First-principles data

| formula | symmetry | case | method | remark | result |
|---|---|---|---|---|---|
| amorphous InZnO_x (In/Zn = 5/1) | - | O atom (bonded to 4 In; 3.90 Å from the defect) at an O vacancy (charge +2; the missing O was bonded to 4 In; nearest metals In at 2.3 Å, In at 2.7 Å, In at 2.7 Å, In at 2.8 Å and In at 3.4 Å) | LAK on r2SCAN geometries | such values missed their lab check; a learned potential made the glass | NQCC C_Q for ¹⁷O -2.74 MHz |
| the aqueous cleavage of the Sn-O bond of Sn(OH)3-OSn(OH)3 (a cluster model of SnO2) by water (helped by NH3) | - | 3 further explicit waters, etchant at 1 mol/L, hydrolysis | ωB97M-V/SMD//B3LYP-D4 | this method missed its lab check; the metal has fewer neighbors than in many solids, so may react far more easily than its film; the metal may hold too few waters; ωB97M-V's barriers on metals are below measured ones; forms with a further bridge, which can be much lower, were left out | ΔG‡ at 25 °C (maximum rise in G from the reactants or any prior minimum) 47.2 kJ/mol; log10 k (Eyring, per bond, k in s⁻¹, 25 °C, 1 M etchant) 4.5 |
| zincblende Zn0.67Mg0.33O with 8.33% of the anion sites occupied by Se | - | stress-free, one quasi-random Zn32Mg16O44Se4 cell | r2SCAN+rVV10 | not checked against measurements | energy above the wurtzite phase 26.4 meV per formula unit |
| amorphous In-Ga-Zn-O (In:Ga:Zn = 1:3:6) | - | Zn atom (bonded to 4 O; 2.65 Å from the defect) at an O vacancy (charge 0; the missing O was bonded to 1 Ga and 3 Zn; nearest metals Zn at 1.5 Å, Ga at 1.6 Å, Zn at 2.0 Å, Zn at 2.7 Å and Zn at 3.5 Å) | HSE06 on r2SCAN geometries | such values missed their lab check; a learned potential made the glass; the sign means little, as η is near 1 | C_Q(⁶⁷Zn) 30.1 MHz |
| amorphous InGaO_x (In/Ga = 1/1) | - | O atom (bonded to 2 In and 1 Ga; 2.83 Å from the defect) at an O vacancy with one H 4.3 Å away (charge -1; as H on metal; the missing O was bonded to 1 In and 2 Ga; the metals nearest to the vacant site are Ga at 1.6 Å, Ga at 1.7 Å, In at 1.8 Å, Ga at 2.7 Å and Ga at 4.2 Å) | r2SCAN | not checked against measurements; a learned potential made the glass; metals trap two of the electrons, and in HSE06 such forms are almost never as stable as charge +1; without the cell's charged background, about 0.2 eV higher per unit of positive charge; with the core hole its sign may differ | initial-state ΔBE(O 1s) vs. the O mean in the defect-free film -0.24 eV; initial-state oxygen 1s core-electron binding energy minus that of the same atom without the defect -0.13 eV |
| pristine W(110) | - | Si atom (bonded to 2 H, and to 3 W of the surface) of intact adsorbed Si2H6, coverage 0.88 per nm² | RPBE ΔSCF on r2SCAN+rVV10 geometries | its lab check passed, but had no case like this; partly dissociated, with a bond stretched by over 18%; at best metastable, as a reacted form is lower | Si 2p3/2 BE (vs. E_F, one-point calibration to experiment) 99.97 eV |
| reaction AlH3(N(CH3)3)* → AlH2(N(CH3)3)* + H* on Al-terminated θ-CuAl2(001) precovered with 0.5 iPr-amd per nm² | - | 1.83 nm² cell, iPr-amd: N,N'-diisopropylacetamidinate | r2SCAN+rVV10//rev-vdW-DF2 | the same calculation in rev-vdW-DF2 missed its lab check on clean surfaces' barriers | transition-state energy relative to the adsorbed reactant 0.70 eV; saddle-point energy with respect to the gaseous reactant -1.16 eV |
| hafnon (hafnium(IV) silicate) | - | aluminum-nitrogen pair (Al_Si–N_O), charge +1, spin 1/2, about C1 symmetry, nucleus: Si with 4 O at 1.60 to 1.75 Å, 2.55 Å from the atom with the most spin | PBEsol on HSE06 geometries | this charge is never the stable one; the isotropic part lacks core polarization | ²⁹Si isotropic hyperfine coupling constant -25.5 MHz; ²⁹Si dipolar hyperfine coupling T (A∥ = a_iso + 2T) -3.30 MHz |
| substitutional fluorine impurity (F_O) in an amorphous oxide of In and Zn in the atomic ratio 1:3 | - | at an O site originally bonded to Zn at 1.99 Å, Zn at 2.02 Å, In at 2.13 Å, In at 2.30 Å | r2SCAN | a learned potential made the glass; not checked against measurements; one site in one model; includes a lasting rearrangement of the glass | Fermi level, counted upwards from the conduction band minimum, at which the ion takes two electrons and parts into a neutral O vacancy and a distant ion (charge +1) 1.09 eV |
| Mo(NH3)I3* dissociation to MoI3* + NH3* on β-Mo2N(001) (Mo/N termination) | - | - | rev-vdW-DF2 | this method puts whole depositions too far uphill; close to its periodic image, so may depend on the cell's size; the program warned about an electronic state | reaction energy for separately adsorbed reactants and products -0.30 eV |
| CuInP2S6-type monolayer of CuInP2Se6 | - | at +4% biaxial strain, uniform polarization reversal at fixed lattice, at the transition state | r2SCAN+rVV10 | not checked against measurements | shortest indium–selenium distance for 6-coordinate indium 2.72 Å; max. In-Se distance (In CN = 6) 2.90 Å; shortest copper–selenium distance for 6-coordinate copper 2.39 Å; max. Cu-Se distance (Cu CN = 6) 3.58 Å |
| [Au(C2H3O2)2(H2O)2]⁺(aq) | - | square planar, singlet, ligand bound by 2 carboxyl O; ligand, in any protonation state: acetate | B3LYP-D4/C-PCM with no outer waters | - | internuclear distance between the most positively charged H and the O bonded to it 0.978 Å; E_ZPE 400.9 kJ/mol; coordination number of Au 4 |
| zinc on the hafnium site near the interface of a-HfO2 on a-In3GaZn2O8 | - | 2.5 Å into the amorphous HfO2 from interface 2, at a site bonded to 7 O | HSE06 | one site in one model; includes a wider rearrangement of the stack; involves a charge at which the stack's own anions bond to each other; this method missed its lab check | disproportionation energy U_eff for 2 D^q → D^(q+1) + D^(q−1), q = -1 -1.11 eV |
| amorphous InZnO_x (In/Zn = 2/1) | - | O atom (neighbours Zn at 2.00 Å (which has 4 O), In at 2.08 Å (3 O), In at 2.10 Å (4 O); 3.73 Å from the defect) at an O vacancy holding one H (charge 0; as H on metal; the missing O was bonded to 2 In and 2 Zn; nearest metals Zn at 1.8 Å, Zn at 2.1 Å, In at 2.5 Å, In at 2.8 Å and In at 3.1 Å) | LAK on r2SCAN geometries | a learned potential made the glass; it may ionize in a larger cell; this form is never the stable one in HSE06 | s-orbital spin population in the atom's PAW sphere 0.008 electrons; p contribution to the atom's net spin in its projector augmented-wave (PAW) sphere 0.083 electrons |
| the reaction SiIN(C(CH3)(NCH(CH3)2))(CH(CH3)2)* → iPr-amd* + SiI* on Ni/Si-terminated NiSi(010) (axes b < a < c) | - | iPr-amd: N,N'-diisopropylacetamidinate | rev-vdW-DF2 | not checked against measurements | reaction energy for separately adsorbed reactants and products -0.73 eV |
| NbSi2 | P6222 | Sc migration by the vacancy mechanism, on Nb's site, paired with a vacancy of Nb | optB86b-vdW on r2SCAN geometries | the same calculation in r2SCAN missed its lab check; an upper bound | activation energy of diffusion at a fixed vacancy concentration 4.73 eV |